At the GGA-PBE level, the (11-20) surface of K2P3W3 (P-6m2) shows a surface energy of 0.44 J/m^2.

At the r²SCAN level, the (110) surface of MgNi2Pr2 (P4/mbm) (no spin) shows a surface energy of 1.09 J/m^2.

At the optB86b-vdW level, the (001) surface of TlPb2O2Cl3 (C2/m) shows a surface energy of 0.33 J/m^2.

At the r2SCAN+rVV10 level, the (001) surface of CsPt2Sb2 (I4/mmm) shows a surface energy of 0.40 J/m^2.

According to r²SCAN, the (110) surface of rock-salt VH (Fm-3m) has a surface energy of 2.18 J/m^2.

According to r2SCAN+rVV10, the (100) surface of AuCu3-type YIn3 (Pm-3m) has a surface energy of 1.03 J/m^2.

According to r2SCAN+rVV10, the (001) surface of H3N3Th2 (Cm) has a surface energy of 0.29 J/m^2.

At the r²SCAN level, the (331) surface of GaMgPd2 (Fm-3m) shows a surface energy of 1.24 J/m^2.

According to r²SCAN, the (01-12) surface of LaLuO3 (R3c) has a surface energy of 1.15 J/m^2.

According to r²SCAN, the (10-11) surface of La3CuGaS7 (P63) has a surface energy of 0.59 J/m^2.

At the r²SCAN level, the (210) surface of Ba2IrO6Ta (Fm-3m) shows a surface energy of 1.49 J/m^2.

According to r²SCAN, the (100) surface of LiNb3O3 (Pm-3m) has a surface energy of 1.48 J/m^2.